{"formula": "(100) Tl2CdGeTe4 surface", "sg": "I-42m", "case": "8.3 Å thick film", "xc": "r2SCAN meta-GGA", "E_surf [J/m²]": 0.18}
{"formula": "ordered Sn0.5Ge0.5Se", "sg": "Pmc21", "case": "neutral Sn vacancy defect (Vac_Sn), 32-atom cell, chemical potentials of the pure elements", "xc": "SCAN", "remark": "doubtful: it includes the strain energy of another functional's geometry", "E_form [eV]": 1.87}